Calculated properties

WC gives the As(O) defect (4-fold site) in TiCaO3 in Imma (1-in-24 replacement) a total spin moment per cell of 1 μB and a highest spin moment of any atom of 0.495 μB. r²SCAN+D3(BJ) gives SnKFBr2 in P2_1/m a direction-averaged hole mass mh (harmonic mean) of 0.996 m₀.